Simulation summary

Mn₂PdAl₃ [P4/mmm], no spin
functional: LDA
density of states within about 0.4 eV of the Fermi energy: 1.068 states/eV per atom